First-principles data

Within r2SCAN+U, tetragonal BaGdNiFeO5 (P4mm) is found to have a hole mass (in the ab plane) of 0.73 m_e and a hole mass (along c) of 37 m_e. Within r²SCAN, ZrRhCu2 (I-4m2) is found to have a resistivity times mean free path along worst axis of 14.0 ×10⁻¹⁶ Ω m². Within r²SCAN, rhombohedral CaAu4ZnAl2 (R-3m) is found to have a mean Bader basin volume (Ca) of 14.0 Å³, a mean Bader basin volume (Au) of 26.7 Å³, a mean Bader basin volume (Zn) of 10.8 Å³ and a mean Bader basin volume (Al) of 9.1 Å³. tetragonal TaNi2Al3 (P4/mmm) was studied in r²SCAN, where its elastic constant (C11) equals 287 GPa, its elastic constant (C12) equals 106 GPa, its elastic constant (C13) equals 142 GPa, its elastic constant (C33) equals 220 GPa, its elastic constant (C44) equals 134 GPa and its elastic constant (C66) equals 89.1 GPa. Within r2SCAN+rVV10, orthorhombic Sr2ZnBi2 (Cmc2_1) is found to have an elastic constant (C44) of 14.6 GPa, an elastic constant (C55) of 26.7 GPa and an elastic constant (C66) of 32.6 GPa. Within r2SCAN+U+rVV10, RbCrSn2Cl8 (P-1) is found to have an electrons per atom (filled shells, Rb 4p) of 6.0, a band centre from the valence band top (filled shells, Rb 4p) of -9.52 eV, an electrons per atom (filled shells, Cr 3d) of 4.5, a band centre from the valence band top (filled shells, Cr 3d) of -2.79 eV, an electrons per atom (filled shells, Sn 5s) of 1.9 and a band centre from the valence band top (filled shells, Sn 5s) of -4.35 eV. triclinic C9H18N4O6 (P1) was studied in r2SCAN+rVV10, where its energy above hull equals 102 meV/atom, its cohesive energy equals 4.52 eV/atom and its density equals 1.50 g/cm³. hexagonal Yb5Pt3 (P6_3/mcm) was studied in r²SCAN, where its absorption of a small sphere in water (400 to 700 nm) equals 20 μm²/μm³ and its absorption of a small sphere in water (700 to 1350 nm) equals 5.1 μm²/μm³. cubic HfNiRuGa (F-43m) was studied in r²SCAN, where its unscreened plasma energy of free electrons equals 4.19 eV, its lowest plasmon equals 15.92 eV, its sunlight absorbed by an opaque piece equals 50 %, its daylight through a 10 nm film equals 27 % and its mean interband ε2 from 800 to 2500 nm equals 25. monoclinic La2Mg6Ag (C2/m) was studied in r²SCAN, where its permittivity at 633 nm (ε1) equals -9.6 and its permittivity at 633 nm (ε2) equals 20. tetragonal Rb2SnTe5 (I4/mcm) was studied in HSE06, where its calculated band gap equals 1.09 eV. Within r2SCAN+rVV10, orthorhombic CaBi2S4 (Pnma) is found to have a distance to the next valence band of 0.03 eV. Cu2HgMnSe4 (I-42m) was studied in r²SCAN, where its plasma frequency equals 2.41 eV, its rms Fermi velocity equals 3.72 ×10⁵ m/s, its resistivity times mean free path equals 34.7 ×10⁻¹⁶ Ω m², its lowest plasma frequency equals 2.38 eV, its highest plasma frequency equals 2.43 eV and its resistivity times mean free path along best axis equals 33.3 ×10⁻¹⁶ Ω m². Y5Ag4In (P4/mmm) was studied in r²SCAN, where its plasma frequency equals 3.87 eV, its rms Fermi velocity equals 4.53 ×10⁵ m/s, its resistivity times mean free path equals 16.2 ×10⁻¹⁶ Ω m², its lowest plasma frequency equals 3.36 eV, its highest plasma frequency equals 4.11 eV and its resistivity times mean free path along best axis equals 14.4 ×10⁻¹⁶ Ω m². tetragonal Cs3NiH5 (P4/mbm) was studied in r²SCAN, where its electrons per atom (filled shells, Cs 5p) equals 6.0, its band centre from the valence band top (filled shells, Cs 5p) equals -9.18 eV, its electrons per atom (filled shells, Ni 3d) equals 8.9, its band centre from the valence band top (filled shells, Ni 3d) equals -0.70 eV, its electrons per atom (filled shells, H 1s) equals 1.5 and its band centre from the valence band top (filled shells, H 1s) equals -2.68 eV. rhombohedral BaZrAs2 (R3m) was studied in r2SCAN+rVV10, where its mean Bader basin volume (Ba) equals 27.5 Å³, its mean Bader basin volume (Zr) equals 14.9 Å³ and its mean Bader basin volume (As) equals 32.3 Å³. Within r2SCAN+rVV10, monoclinic Sr4Sb2O (P2_1/m) is found to have a gap slope with pressure of 91.5 meV/GPa, a calculated gap slope with log volume of -2.51 eV, a calculated least direct gap slope with log volume of -2.51 eV and a hydrostatic bulk modulus of 27.4 GPa. Within r²SCAN, tetragonal RuRh6Pd (P4/mmm) is found to have a mean Bader basin volume (Ru) of 13.3 Å³, a mean Bader basin volume (Rh) of 13.9 Å³ and a mean Bader basin volume (Pd) of 14.1 Å³. Within r²SCAN, tetragonal Ti3Pt4As4 (I-42m) is found to have a bulk modulus of 141 GPa. Within r²SCAN, Ni5Ga2Sb (I4/mmm) is found to have a reflectance (450 nm) of 42 %, a reflectance (550 nm) of 54 %, a reflectance (633 nm) of 59 % and a reflectance (650 nm) of 60 %. NiPd5Al6 (Immm) was studied in r²SCAN, where its permittivity at 633 nm (ε1) equals -5.3 and its permittivity at 633 nm (ε2) equals 3.1. trigonal CeMg2Rh3 (P-3m1) was studied in r²SCAN, where its colour CIELAB (L*) equals 80, its colour CIELAB (a*) equals 0.00, its colour CIELAB (b*) equals 3 and its colour CIELAB (C*) equals 3. Within r2SCAN+rVV10, Sr2SeS (P4/mmm) is found to have a bulk modulus of 50 GPa. cubic ScTiCoIr (F-43m) was studied in r²SCAN, where its plasma frequency equals 3.29 eV, its rms Fermi velocity equals 4.34 ×10⁵ m/s, its resistivity times mean free path equals 20.6 ×10⁻¹⁶ Ω m² and its spin polarisation of current equals 82 %. triclinic AgOsOCl4 (P-1) was studied in r²SCAN, where its Curie Weiss temperature equals 8.7 K. hexagonal BaPd3Sn2 (P6mm) was studied in r²SCAN, where its mean Bader charge (Ba) equals 1.28 e, its mean Bader charge (Pd) equals -0.62 e and its mean Bader charge (Sn) equals 0.29 e. orthorhombic NbClF8 (Pcca) was studied in r2SCAN+rVV10, where its mean Bader charge (Nb) equals 3.15 e, its mean Bader charge (Cl) equals 1.48 e and its mean Bader charge (F) equals -0.58 e. Within r²SCAN, tetragonal MnNi9Al2 (P4/mmm) is found to have a net moment of 0.60 μB/atom. Within r²SCAN, orthorhombic Hf4GaC2 (Cmcm) is found to have an absorption of a small sphere in water (400 to 700 nm) of 14 μm²/μm³ and an absorption of a small sphere in water (700 to 1350 nm) of 7.3 μm²/μm³. tetragonal Ni14GeAs (P4/mmm) was studied in r²SCAN, where its plasma frequency equals 3.50 eV, its rms Fermi velocity equals 2.25 ×10⁵ m/s, its resistivity times mean free path equals 11.7 ×10⁻¹⁶ Ω m², its lowest plasma frequency equals 3.33 eV, its highest plasma frequency equals 3.58 eV and its resistivity times mean free path along best axis equals 11.4 ×10⁻¹⁶ Ω m². rhombohedral Tl2HgThBr6 (R3) was studied in r2SCAN+rVV10, where its electron density of states mass equals 11 m_e, its effective density of conduction states at 300 K equals 9.2e+20 per cm³, its distance to the next conduction band equals 0.06 eV, its hole mass equals 2.9 m_e, its hole density of states mass equals 3.8 m_e and its effective density of valence states at 300 K equals 1.8e+20 per cm³. Within r²SCAN, tetragonal Ni3RuAl4 (P4/mmm) is found to have an interband ε2 (0.5 eV) of 50, an interband ε2 (0.75 eV) of 34, an interband ε2 (1 eV) of 29, an interband ε2 (1.25 eV) of 19, an interband ε2 (1.5 eV) of 12 and an interband ε2 (2 eV) of 14.